Computed values

amorphous InGaZnO4, In atom (bonded to 6 O; 3.86 Å from the defect) at an O vacancy (charge 0; the missing O was bonded to 1 In and 3 Ga; nearest metals Ga at 1.8 Å, Ga at 2.3 Å, Ga at 2.3 Å, In at 2.4 Å and Ga at 3.6 Å) by r²SCAN (remark: such values missed their lab check, which had only other elements; a learned potential made the glass; it may ionize in a larger cell) → ¹¹⁵In C_Q -209 MHz, electric field gradient asymmetry parameter 0.21
gas-phase dissociative ionization e⁻ + V(NMe2) → V⁺ + NMe2 + 2 e⁻ by r²SCAN-D4//ωB97X-D3(BJ) (remark: not checked against measurements) → thermochemical threshold E_th(0 K) 9.87 eV